Computed values

| Crystal | Space group | System | Theory | Remark | Formation energy from the elements [eV per atom] |
|---|---|---|---|---|---|
| AlLaO6Sc2 | P3m1 | - | DFT-PBEsol | doubtful: it includes the strain energy of another functional's geometry | -3.13 |
| NbW2S3Se3 | - | sheet | DFT-PBEsol | - | -0.82 |